DFT results

[rev-vdW-DF2] clean Mo(110), band of the Al-C stretch of CH3 bonded to Al (one mode per cell) at the reacting site after the step AlHMe2 → AlMe2* + H*, A_cell = 1.1 nm² (remark: not checked against measurements; the product may have lower forms): IIR per cell (E ⊥ surface) = 7.6 km/mol